{"formula": "rhombohedral LuS2Tl", "sg": "R-3m", "xc": "r2SCAN, averaged at 300 K", "mean hole effective mass mh* [m_0]": 0.37}